DFT results

crystal, symmetry, method, result
WNiIr, "Ama2, orthorhombic", DFT-r2SCAN, volume 13.5 Å³ per atom
RuSiI, "P4/nmm, tetragonal", optB86b-vdW, calculated energy band gap 0.00 eV